Relaxed structures from a DFT study of these cases:
- an O vacancy with added N near the interface of orthorhombic Hf0.5Zr0.5O2(100) on amorphous Al2O3
- an O vacancy near the interface of orthorhombic Hf0.5Zr0.5O2(100) on amorphous Al2O3

They can include metastable forms and reference structures, such as a clean host or a free molecule. Learned potentials proposed many of the starting structures, and made any amorphous part.

A periodic cell (Al54Hf25NO180Zr25, net moment 1 μB), relaxed in r2SCAN:
285
Lattice="11.3069 0 0 0.0483 11.343 0 0 0 24.4208" pbc="T T T"
O 6.187 1.602 0.047
O 8.618 6.121 0.147
O 3.629 8.187 0.104
O 7.528 8.694 0.11
O 4.488 10.79 0.083
O 1.383 3.403 0.153
O 4.697 4.481 0.2
O 10.087 10.08 0.379
O 9.044 2.189 0.541
O 11.13 6.452 0.507
O 1.809 10.981 0.531
Zr 6.433 11.1 0.903
Zr 4.141 6.387 1.036
Zr 1.909 1.642 1.122
Zr 8.859 4.247 1.122
Zr 11.104 8.32 1.223
Hf 5.539 3.042 1.433
Hf 1.071 5.067 1.403
Hf 3.257 9.736 1.446
Hf 9.884 0.61 1.542
Hf 7.55 7.213 1.494
O 3.787 1.824 1.79
O 8.168 10.947 1.96
O 10.642 4.062 2.072
O 1.554 8.597 2.061
O 5.927 6.166 2.212
O 9.439 7.919 2.41
O 0.416 1.136 2.492
O 7.303 3.414 2.528
O 2.792 5.64 2.516
O 5.095 10.213 2.457
O 6.068 1.219 2.679
O 3.869 7.998 2.726
O 1.626 3.397 2.773
O 8.363 5.671 2.795
O 10.581 10.261 2.86
O 0.371 6.413 3.098
O 7.094 8.534 3.107
O 2.649 10.938 3.118
O 9.394 1.753 3.226
O 4.872 3.938 3.201
Zr 4.352 0.645 3.703
Zr 8.801 9.658 3.698
Zr 11.138 2.897 3.77
Zr 2.113 7.433 3.779
Zr 6.583 5.131 3.853
Hf 7.554 1.841 4.053
Hf 3.067 4.088 4.097
Hf 9.877 6.368 4.066
Hf 5.324 8.659 4.076
Hf 0.807 10.898 4.09
O 3.17 2.023 4.615
O 0.943 8.863 4.649
O 7.708 11.115 4.621
O 9.993 4.339 4.659
O 5.438 6.616 4.691
O 0.143 1.279 5.124
O 2.408 5.824 5.125
O 9.21 8.095 5.09
O 4.684 10.393 5.115
O 6.934 3.529 5.168
O 5.795 1.306 5.361
O 1.302 3.557 5.403
O 8.09 5.834 5.401
O 3.552 8.129 5.379
O 10.355 10.373 5.431
O 8.831 2.024 5.829
O 4.342 4.293 5.834
O 11.121 6.567 5.816
O 6.616 8.849 5.815
O 2.083 11.083 5.833
Zr 1.942 1.791 6.397
Zr 8.737 4.08 6.414
Zr 4.224 6.366 6.404
Zr 10.995 8.631 6.399
Zr 6.502 10.906 6.382
Hf 9.974 0.616 6.714
Hf 5.487 2.876 6.731
Hf 0.956 5.146 6.72
Hf 7.756 7.422 6.724
Hf 3.256 9.699 6.731
O 3.779 1.719 7.294
O 10.571 3.99 7.298
O 6.075 6.255 7.257
O 1.53 8.579 7.295
O 8.308 10.823 7.316
O 0.445 1.11 7.726
O 2.72 5.666 7.717
O 7.245 3.412 7.757
O 9.516 7.947 7.776
O 5.041 10.204 7.798
O 6.139 1.153 8.036
O 3.9 7.958 8.003
O 10.641 10.203 8.035
O 1.6 3.393 8.052
O 8.428 5.68 8.051
O 9.386 1.765 8.486
O 4.885 3.982 8.491
O 0.358 6.281 8.476
O 7.159 8.521 8.482
O 2.678 10.802 8.497
Zr 6.61 5.148 9.034
Zr 2.108 7.393 9.007
Zr 4.374 0.595 9.052
Zr 11.094 2.871 9.051
Zr 8.844 9.719 9.084
Hf 0.821 10.823 9.29
Hf 7.593 1.841 9.409
Hf 3.08 4.003 9.363
Hf 9.878 6.385 9.387
Hf 5.366 8.604 9.389
O 5.382 6.554 9.825
O 3.152 1.967 9.931
O 0.901 8.805 9.915
O 10.02 4.352 9.989
O 7.699 11.166 9.992
O 0.179 1.195 10.278
O 7.032 3.576 10.348
O 2.423 5.733 10.253
O 9.275 8.115 10.441
O 4.734 10.34 10.499
O 5.71 1.362 10.723
O 1.281 3.489 10.74
O 8.062 5.876 10.689
O 3.519 8.071 10.654
O 10.286 10.451 10.656
O 6.751 8.892 11.072
O 8.87 2.008 11.188
O 4.355 4.231 11.204
O 11.099 6.603 11.236
O 2.074 10.916 11.178
Zr 1.816 1.558 11.534
Zr 4.114 6.277 11.603
Zr 8.634 4.102 11.695
Zr 11.056 8.769 11.67
Zr 6.489 10.895 11.743
Hf 0.842 5.074 11.934
Hf 7.84 7.457 11.976
Hf 3.375 9.566 12.098
Hf 9.939 0.564 12.215
Hf 5.312 2.754 12.237
O 5.94 6.762 12.347
O 10.46 4.138 12.641
O 3.401 1.909 12.734
O 2.445 5.873 12.753
O 1.509 8.507 12.762
O 8.416 10.627 12.762
O 0.302 1.61 12.949
O 7.052 3.53 12.983
O 11.116 10.344 13.141
O 6.147 1.007 13.227
O 9.658 8.135 13.178
O 5.167 9.912 13.158
O 8.528 5.842 13.383
O 3.817 7.734 13.409
O 9.315 2.096 13.917
Al 10.914 2.982 13.941
O 1.361 3.797 13.891
Al 5.563 7.61 13.928
O 2.829 10.431 13.886
Al 2.092 7.154 14.009
O 4.392 3.702 14.116
Al 2.87 2.819 14.163
O 0.331 6.23 14.229
Al 9.93 6.691 14.245
N 7.43 8.029 14.189
Al 8.674 9.49 14.224
Al 1.178 9.89 14.232
Al 7.821 2.884 14.429
O 5.759 5.987 14.753
Al 6.358 0.424 14.877
Al 4.231 9.971 14.946
Al 7.54 6.011 15.051
Al 4.382 5.054 15.202
O 2.717 5.768 15.339
O 1.525 8.366 15.273
O 7.628 10.581 15.267
Al 0.986 4.933 15.384
O 5.327 8.555 15.427
O 6.933 1.91 15.547
O 10.757 3.938 15.541
O 7.949 4.278 15.517
O 2.394 2.137 15.607
O 9.792 9.463 15.643
O 0.822 10.992 15.668
O 4.941 0.037 15.774
O 9.144 6.54 15.832
Al 1.697 0.919 16.526
O 3.266 9.864 16.47
Al 9.333 4.124 16.637
Al 11.049 10.062 16.688
Al 8.426 10.287 16.848
Al 6.223 8.217 16.929
Al 2.207 8.6 16.921
O 4.453 4.842 16.957
O 6.763 6.436 17.14
Al 7.364 1.987 17.232
O 9.104 2.426 17.223
O 1.167 5.206 17.225
O 7.914 8.653 17.385
Al 2.932 5.624 17.508
Al 4.344 10.96 17.457
O 9.916 11.017 17.629
O 7.423 0.282 17.734
Al 8.681 6.944 17.683
O 3.091 7.348 17.75
O 0.549 1.504 17.751
Al 6.013 4.862 17.826
O 0.76 9.172 17.835
O 2.79 0.553 17.862
O 5.352 9.394 17.874
O 6.474 3.198 18.014
O 8.968 5.114 18.045
Al 10.183 1.353 18.132
O 10.389 7.145 18.336
Al 0.259 5.836 18.634
O 5.102 0.268 18.945
Al 1.692 1.084 19.194
O 3.121 5.329 19.312
Al 0.1 8.339 19.339
Al 6.951 0.058 19.43
O 1.259 6.984 19.52
O 5.91 5.012 19.582
Al 5.005 9.226 19.563
O 7.973 6.866 19.689
O 10.159 2.065 19.77
O 1.672 2.826 19.784
O 10.859 4.701 19.782
Al 3.084 7.241 19.761
O 4.997 7.485 19.829
O 3.235 9.202 19.819
Al 9.043 5.131 19.953
O 0.579 11.21 20.012
O 9.875 8.925 20.144
O 8.69 0.123 20.212
O 4.459 2.843 20.237
O 6.766 1.617 20.319
Al 6.278 3.393 20.309
O 8.131 3.68 20.311
Al 3.051 3.867 20.253
Al 6.322 6.498 20.33
O 6.414 9.986 20.323
Al 4.537 1.085 20.399
Al 0.059 3.159 20.416
O 2.843 0.548 20.503
Al 8.559 1.933 20.66
Al 2.093 10.254 20.745
Al 10.259 10.626 20.658
O 0.874 8.938 20.982
Al 8.914 7.727 21.109
O 9.315 6.016 21.54
O 3.074 7.164 21.806
O 2.513 4.287 21.942
O 5.06 0.311 21.952
O 7.762 8.735 22.035
O 0.186 2.734 22.124
O 6.434 6.282 22.059
Al 6.371 10.288 22.072
O 6.164 3.563 22.179
O 8.687 2.075 22.43
O 0.472 6.361 22.431
Al 0.282 8.124 22.41
O 2.814 10.106 22.415
O 10.336 10.562 22.415
Al 2.133 5.904 22.633
O 5.32 8.908 22.556
Al 3.618 8.559 22.793
Al 1.773 2.967 22.904
O 9.877 7.99 22.906
Al 3.682 0.159 23.069
Al 6.607 7.793 23.111
Al 7.167 2.519 23.271
Al 10.058 6.011 23.275
O 2.733 1.597 23.377
Al 10.157 2.464 23.435
Al 6.038 4.995 23.359
Al 8.872 9.591 23.4
O 7.452 10.875 23.385
O 10.034 4.232 23.756
O 0.833 8.934 23.837
Al 0.268 10.678 23.818
O 11.156 1.093 24.227
O 5.917 6.685 24.314
O 7.113 3.95 24.392
O 2.416 5.839 24.366

A periodic cell (Al54Hf25NO180Zr25, charge +3), relaxed in r2SCAN:
285
Lattice="11.3069 0 0 0.0483 11.343 0 0 0 24.4208" pbc="T T T"
O 6.201 1.599 0.079
O 7.113 3.97 0.056
O 8.632 6.126 0.144
O 3.633 8.194 0.102
O 7.555 8.694 0.085
O 4.506 10.778 0.094
O 1.395 3.419 0.161
O 4.7 4.492 0.207
O 10.086 10.099 0.36
O 8.971 2.18 0.474
O 11.137 6.472 0.5
O 1.821 11 0.519
Zr 6.426 11.105 0.931
Zr 4.147 6.391 1.037
Zr 1.907 1.657 1.131
Zr 8.868 4.262 1.136
Zr 11.095 8.342 1.23
Hf 5.536 3.046 1.439
Hf 1.073 5.077 1.399
Hf 3.246 9.737 1.447
Hf 9.868 0.623 1.526
Hf 7.546 7.219 1.481
O 3.785 1.817 1.802
O 8.172 10.942 1.961
O 10.65 4.049 2.07
O 1.542 8.61 2.07
O 5.922 6.175 2.217
O 9.43 7.923 2.404
O 0.4 1.135 2.485
O 2.786 5.641 2.518
O 5.077 10.215 2.47
O 7.301 3.411 2.556
O 6.065 1.209 2.682
O 3.855 7.996 2.724
O 1.625 3.387 2.768
O 8.36 5.674 2.779
O 10.574 10.258 2.841
O 0.362 6.412 3.091
O 7.079 8.541 3.092
O 2.632 10.94 3.12
O 9.38 1.758 3.203
O 4.865 3.935 3.209
Zr 4.338 0.642 3.693
Zr 8.789 9.659 3.679
Zr 11.132 2.889 3.759
Zr 6.58 5.125 3.839
Zr 2.101 7.428 3.768
Hf 7.543 1.842 4.046
Hf 9.867 6.368 4.049
Hf 3.056 4.081 4.084
Hf 5.31 8.656 4.064
Hf 0.792 10.89 4.074
O 3.155 2.017 4.624
O 7.692 11.11 4.62
O 9.979 4.334 4.656
O 5.427 6.611 4.699
O 0.931 8.857 4.655
O 0.127 1.266 5.125
O 2.394 5.816 5.124
O 9.191 8.087 5.074
O 4.662 10.386 5.12
O 6.914 3.524 5.179
O 5.772 1.302 5.349
O 1.279 3.547 5.387
O 8.066 5.825 5.377
O 3.526 8.123 5.383
O 10.334 10.362 5.423
O 8.823 2.016 5.819
O 4.313 4.283 5.842
O 11.109 6.56 5.807
O 6.596 8.847 5.8
O 2.061 11.072 5.841
Zr 6.476 10.897 6.348
Zr 1.928 1.78 6.372
Zr 8.726 4.071 6.381
Zr 4.2 6.355 6.377
Zr 10.978 8.621 6.373
Hf 9.961 0.605 6.695
Hf 5.463 2.863 6.705
Hf 0.948 5.135 6.687
Hf 7.728 7.413 6.68
Hf 3.224 9.691 6.721
O 3.756 1.698 7.296
O 10.562 3.991 7.301
O 6.042 6.25 7.272
O 1.502 8.581 7.326
O 8.285 10.821 7.303
O 0.432 1.088 7.743
O 2.705 5.648 7.725
O 9.484 7.927 7.732
O 7.22 3.396 7.757
O 5.01 10.19 7.805
O 6.11 1.134 8.014
O 1.599 3.371 8.027
O 8.407 5.645 7.995
O 3.878 7.93 8.011
O 10.612 10.185 8.051
O 0.361 6.282 8.45
O 9.373 1.768 8.465
O 4.864 3.974 8.497
O 7.125 8.514 8.451
O 2.648 10.775 8.532
Zr 4.34 0.583 9.028
Zr 11.105 2.827 8.999
Zr 6.564 5.145 8.993
Zr 2.098 7.368 8.982
Zr 8.788 9.725 9.039
Hf 7.548 1.858 9.331
Hf 3.058 3.997 9.338
Hf 9.859 6.364 9.272
Hf 0.783 10.793 9.309
Hf 5.319 8.63 9.361
O 3.15 1.961 9.931
O 5.45 6.603 9.921
O 10.088 4.347 9.985
O 0.888 8.768 9.979
O 7.723 11.221 9.975
O 0.139 1.164 10.327
O 2.421 5.716 10.265
O 9.25 8.085 10.337
O 6.962 3.548 10.369
O 4.67 10.355 10.543
O 8.057 5.8 10.556
O 5.702 1.367 10.71
O 1.279 3.448 10.712
O 3.478 8.057 10.687
O 10.304 10.367 10.703
O 6.75 9.02 10.948
O 8.893 2.056 11.116
O 4.347 4.279 11.234
O 11.06 6.577 11.177
O 2.029 10.897 11.238
Zr 1.874 1.549 11.543
Zr 8.686 4.064 11.565
Zr 11.015 8.611 11.616
Zr 4.01 6.284 11.663
Hf 7.682 7.439 11.661
Zr 6.501 10.957 11.697
Hf 0.768 5.01 11.866
Hf 9.981 0.647 12.073
Hf 3.345 9.56 12.111
Hf 5.385 2.812 12.197
O 5.866 6.941 12.426
O 3.439 2.006 12.733
O 10.403 4.15 12.701
O 2.219 6.006 12.74
O 8.398 10.871 12.701
O 1.394 8.58 12.852
O 0.357 1.554 12.956
O 7.15 3.606 12.991
O 6.124 1.019 13.226
N 9.23 7.397 13.167
O 5.225 9.752 13.206
O 8.478 6.132 13.26
O 10.763 10.154 13.338
O 3.713 7.704 13.505
O 8.197 8.362 13.608
O 1.349 3.874 13.826
O 9.397 2.003 13.862
Al 5.444 7.771 13.933
O 2.846 10.445 13.895
Al 10.959 2.951 13.956
Al 2.918 2.957 14.14
O 4.453 3.848 14.078
Al 9.1 9.89 14.135
Al 2.017 7.132 14.167
Al 1.157 9.891 14.247
Al 7.938 2.819 14.36
Al 6.502 0.392 14.843
O 5.951 6.129 14.809
O 0.304 6.371 14.832
Al 7.709 5.825 14.908
Al 4.279 10.028 14.963
Al 4.506 5.155 15.224
O 2.795 5.775 15.341
O 7.919 10.621 15.27
O 8.188 4.214 15.423
O 1.569 8.454 15.376
O 7.042 1.893 15.499
Al 1.033 4.849 15.47
O 5.465 8.612 15.458
O 2.337 2.302 15.581
O 10.854 3.78 15.628
O 10.153 9.105 15.601
O 0.822 11.078 15.618
O 5.088 0.036 15.771
Al 10.464 7.337 15.816
O 8.815 6.717 15.898
Al 1.681 1.038 16.497
O 3.332 9.95 16.476
Al 9.423 3.97 16.716
Al 11.143 10.124 16.709
O 4.477 4.865 16.964
Al 6.147 8.195 17.047
Al 2.315 8.684 16.988
Al 8.289 10.309 16.992
Al 7.353 1.998 17.208
O 9.098 2.335 17.325
O 1.272 5.117 17.276
O 7.863 8.671 17.427
Al 2.98 5.644 17.529
O 6.622 6.48 17.455
O 9.861 10.952 17.517
Al 4.389 11.053 17.471
O 7.319 0.297 17.727
Al 8.48 6.884 17.748
O 10.531 7.157 17.698
O 2.821 0.676 17.805
O 0.486 1.412 17.765
O 3.154 7.378 17.762
O 6.489 3.249 17.904
Al 5.947 4.864 17.948
O 0.87 9.298 17.88
O 5.34 9.46 17.925
O 9.046 5.107 18.029
Al 10.131 1.234 18.284
Al 0.264 5.878 18.522
O 5.091 0.346 18.986
Al 1.685 1.116 19.165
O 3.167 5.388 19.344
Al 6.917 0.135 19.446
O 1.222 7.032 19.442
Al 0.266 8.494 19.382
Al 5.03 9.262 19.62
O 1.713 2.877 19.736
O 5.909 4.974 19.699
O 8.079 6.838 19.678
O 10.235 2.167 19.811
O 10.9 4.806 19.759
Al 3.128 7.255 19.797
O 3.249 9.219 19.837
O 5.056 7.519 19.861
O 8.821 0.203 19.979
Al 9.086 5.125 19.991
O 0.566 11.182 19.971
O 9.946 8.864 20.057
O 4.49 2.867 20.318
O 8.147 3.711 20.324
Al 3.091 3.903 20.263
Al 6.371 6.499 20.345
O 6.452 10.054 20.344
Al 4.488 1.116 20.442
O 6.839 1.645 20.358
Al 0.132 3.263 20.418
O 2.804 0.579 20.487
Al 6.307 3.4 20.49
Al 10.269 10.611 20.64
Al 8.627 1.994 20.65
Al 2.125 10.291 20.776
O 0.925 8.964 21.025
Al 8.992 7.717 21.16
O 9.342 5.996 21.572
O 3.079 7.19 21.793
O 2.552 4.312 21.942
O 5.034 0.329 21.962
O 7.793 8.731 22.003
O 0.244 2.799 22.12
O 6.488 6.277 22.071
Al 6.351 10.333 22.098
O 6.258 3.532 22.289
O 8.76 2.067 22.407
O 0.501 6.359 22.426
Al 0.327 8.114 22.438
O 2.837 10.131 22.428
O 10.312 10.571 22.385
O 5.339 8.915 22.538
Al 2.163 5.916 22.64
Al 3.639 8.578 22.801
Al 1.819 3.003 22.92
O 9.909 8.004 22.87
Al 3.687 0.177 23.119
Al 6.632 7.799 23.097
Al 10.084 6.005 23.299
O 2.754 1.622 23.392
Al 7.316 2.495 23.405
Al 10.209 2.483 23.41
Al 6.075 4.996 23.399
Al 8.868 9.607 23.391
O 7.46 10.893 23.379
O 10.053 4.233 23.779
O 0.841 8.958 23.849
Al 0.267 10.696 23.814
O 11.156 1.112 24.221
O 5.927 6.702 24.315
O 2.423 5.851 24.37

A periodic cell (Al54Hf25NO180Zr25, charge +3, net moment 2 μB), relaxed in r2SCAN:
285
Lattice="11.3069 0 0 0.0483 11.343 0 0 0 24.4208" pbc="T T T"
O 6.204 1.584 0.096
O 7.101 3.966 0.081
O 8.61 6.138 0.145
O 3.62 8.19 0.105
O 7.491 8.724 0.11
O 4.49 10.768 0.09
O 1.391 3.41 0.178
O 4.684 4.482 0.213
O 8.936 2.177 0.449
O 10.071 10.099 0.366
O 11.117 6.46 0.512
O 1.804 10.991 0.527
Zr 6.423 11.083 0.92
Zr 4.136 6.388 1.035
Zr 1.906 1.647 1.139
Zr 8.861 4.279 1.133
Zr 11.089 8.338 1.21
Hf 5.538 3.041 1.444
Hf 1.068 5.076 1.406
Hf 3.242 9.736 1.45
Hf 9.864 0.629 1.526
Hf 7.531 7.232 1.484
O 3.783 1.816 1.813
O 8.167 10.952 1.964
O 10.644 4.033 2.058
O 1.537 8.602 2.056
O 5.915 6.186 2.219
O 9.43 7.937 2.408
O 0.4 1.146 2.493
O 2.786 5.648 2.522
O 5.075 10.223 2.478
O 7.303 3.422 2.565
O 6.065 1.217 2.69
O 3.855 8.008 2.725
O 1.624 3.399 2.779
O 8.36 5.687 2.779
O 10.577 10.278 2.833
O 0.361 6.408 3.097
O 7.082 8.549 3.108
O 2.634 10.947 3.124
O 9.38 1.768 3.199
O 4.868 3.943 3.211
Zr 4.341 0.659 3.694
Zr 8.793 9.681 3.674
Zr 11.13 2.907 3.758
Zr 6.576 5.144 3.836
Zr 2.102 7.441 3.762
Hf 7.542 1.863 4.043
Hf 9.863 6.398 4.044
Hf 3.059 4.101 4.086
Hf 5.309 8.678 4.068
Hf 0.792 10.913 4.071
O 3.158 2.033 4.631
O 9.983 4.362 4.648
O 0.926 8.875 4.637
O 7.696 11.129 4.621
O 5.423 6.634 4.688
O 0.139 1.293 5.129
O 2.398 5.841 5.12
O 9.197 8.118 5.085
O 4.672 10.413 5.143
O 6.923 3.552 5.181
O 5.78 1.329 5.347
O 1.284 3.573 5.391
O 8.07 5.86 5.372
O 3.528 8.155 5.376
O 10.341 10.395 5.402
O 8.833 2.049 5.81
O 4.321 4.309 5.837
O 11.108 6.59 5.808
O 6.592 8.869 5.82
O 2.063 11.089 5.856
Zr 1.938 1.807 6.373
Zr 8.735 4.111 6.369
Zr 4.213 6.39 6.372
Zr 10.997 8.653 6.351
Zr 6.497 10.928 6.351
Hf 9.975 0.643 6.678
Hf 5.483 2.9 6.698
Hf 0.955 5.169 6.68
Hf 7.746 7.445 6.683
Hf 3.256 9.719 6.729
O 6.065 6.286 7.246
O 3.778 1.721 7.304
O 10.567 4.026 7.29
O 1.523 8.606 7.3
O 8.317 10.828 7.281
O 0.442 1.126 7.742
O 7.241 3.445 7.749
O 2.713 5.682 7.701
O 9.506 7.975 7.758
O 5.048 10.225 7.854
O 6.152 1.179 7.996
O 1.603 3.404 8.023
O 8.439 5.695 7.993
O 3.906 7.971 7.993
O 10.651 10.209 7.998
O 9.39 1.813 8.451
O 4.89 4.013 8.483
O 0.359 6.304 8.464
O 7.15 8.526 8.488
O 2.686 10.805 8.558
Zr 4.389 0.63 9.01
Zr 11.079 2.922 8.998
Zr 6.599 5.202 8.978
Zr 2.103 7.403 8.959
Zr 8.854 9.728 8.999
Hf 7.579 1.953 9.332
Hf 3.077 4.041 9.306
Hf 9.862 6.421 9.318
Hf 0.786 10.857 9.257
Hf 5.354 8.632 9.386
O 3.182 2.002 9.913
O 5.379 6.598 9.859
O 7.753 11.237 9.892
O 10.047 4.417 10.009
O 0.918 8.821 9.956
O 2.442 5.749 10.219
O 0.131 1.238 10.296
O 7.03 3.66 10.333
O 9.255 8.152 10.421
O 8.044 5.948 10.56
O 3.482 8.088 10.62
O 10.322 10.451 10.617
O 5.765 1.422 10.658
O 1.275 3.528 10.687
O 4.696 10.389 10.669
O 8.86 2.09 11.131
O 6.723 8.944 11.069
O 4.338 4.236 11.246
O 11.049 6.661 11.242
O 1.937 10.943 11.228
Zr 1.862 1.647 11.462
Zr 4.08 6.277 11.576
Zr 10.998 8.756 11.609
Zr 6.659 10.986 11.572
Zr 8.601 4.204 11.655
Hf 0.767 5.081 11.884
Hf 7.829 7.418 11.905
Hf 10.052 0.759 12.032
Hf 3.177 9.578 11.954
Hf 5.303 2.73 12.247
O 5.911 6.737 12.426
O 8.511 10.833 12.625
O 3.384 1.93 12.737
O 10.417 4.152 12.675
O 2.31 6.037 12.675
O 1.427 8.62 12.832
O 0.425 1.673 12.908
O 7.101 3.362 12.983
O 8.279 5.803 13.149
O 6.006 0.836 13.167
O 9.441 8.213 13.211
O 3.838 7.794 13.339
O 10.976 10.386 13.274
N 6.178 9.639 13.555
O 1.361 3.937 13.816
O 6.888 8.623 13.758
O 9.478 1.947 13.86
Al 10.988 2.996 13.949
O 3.09 10.339 13.869
Al 5.411 7.367 14.049
Al 9.329 9.935 14.019
Al 2.828 2.883 14.129
O 4.405 3.684 14.139
Al 2.118 7.159 14.071
Al 1.272 9.91 14.246
Al 7.961 2.652 14.34
O 0.307 6.439 14.517
Al 6.48 0.184 14.771
Al 7.716 5.588 14.809
Al 10.117 7.376 14.764
O 5.924 5.862 14.866
Al 4.119 9.795 15.245
O 8.05 10.539 15.184
Al 4.424 4.971 15.294
O 2.798 5.781 15.256
O 1.828 8.448 15.313
O 7.034 1.695 15.423
O 8.2 4.03 15.421
Al 0.999 4.978 15.407
O 10.292 9.042 15.424
O 2.208 2.214 15.529
O 10.864 3.853 15.595
O 5.144 8.308 15.554
O 8.826 6.647 15.71
O 0.896 10.988 15.651
O 5.161 11.137 15.793
Al 1.657 0.992 16.547
Al 9.447 3.876 16.716
O 3.224 9.965 16.721
Al 11.146 9.995 16.666
Al 8.279 10.239 16.932
O 4.387 4.779 17.031
Al 7.368 1.911 17.127
Al 6.087 8.081 17.099
Al 2.273 8.583 17.061
O 1.216 5.242 17.226
O 9.115 2.228 17.308
O 7.834 8.585 17.297
O 6.633 6.392 17.439
O 9.862 10.831 17.455
Al 4.389 11.058 17.548
Al 2.941 5.609 17.639
O 7.312 0.217 17.688
Al 8.56 6.856 17.698
O 2.867 0.788 17.826
O 0.453 1.326 17.797
O 6.491 3.189 17.755
O 3.195 7.328 17.805
Al 5.941 4.787 17.926
O 0.796 9.159 17.867
O 9.066 5.058 17.963
O 5.363 9.418 17.956
O 10.345 7.176 18.23
Al 10.091 1.099 18.345
Al 0.211 5.864 18.577
O 5.121 0.351 19.005
Al 1.678 1.114 19.184
Al 0.059 8.327 19.328
Al 6.938 0.114 19.424
O 3.145 5.348 19.41
O 1.248 6.997 19.459
O 5.884 4.886 19.678
O 8.01 6.79 19.691
Al 5.045 9.201 19.652
O 10.242 2.174 19.801
O 1.714 2.862 19.76
O 10.885 4.772 19.797
Al 3.091 7.24 19.838
O 8.889 0.22 19.871
O 5.042 7.46 19.873
O 3.261 9.189 19.868
Al 9.078 5.141 19.978
O 0.558 11.195 19.985
O 9.837 8.908 20.136
O 6.88 1.623 20.346
O 8.135 3.723 20.316
Al 3.095 3.864 20.313
Al 6.339 6.414 20.338
O 6.471 10.04 20.343
O 4.491 2.824 20.376
Al 0.129 3.243 20.435
O 2.797 0.532 20.483
Al 4.469 1.077 20.457
Al 6.309 3.358 20.54
Al 8.648 2.016 20.629
Al 2.075 10.242 20.748
Al 10.289 10.589 20.658
O 0.837 8.937 20.968
Al 8.916 7.709 21.149
O 9.321 6.008 21.574
O 3.047 7.181 21.81
O 5.021 0.297 21.966
O 2.547 4.301 21.977
O 7.745 8.711 22.038
O 0.247 2.786 22.138
O 6.434 6.238 22.076
Al 6.344 10.31 22.097
O 6.278 3.493 22.323
O 8.776 2.057 22.389
O 0.471 6.361 22.436
Al 0.28 8.119 22.414
O 2.783 10.117 22.422
O 10.295 10.588 22.401
O 5.299 8.903 22.519
Al 2.129 5.91 22.651
Al 3.598 8.574 22.802
Al 1.815 2.991 22.941
O 9.873 8.005 22.904
Al 3.659 0.151 23.108
Al 6.582 7.781 23.096
Al 10.061 6.014 23.294
O 2.747 1.605 23.401
Al 7.36 2.467 23.448
Al 10.208 2.483 23.405
Al 6.06 4.969 23.409
Al 8.849 9.599 23.401
O 7.454 10.897 23.368
O 10.031 4.235 23.774
O 0.82 8.953 23.829
Al 0.252 10.696 23.813
O 11.147 1.115 24.238
O 5.915 6.69 24.323
O 2.404 5.85 24.38
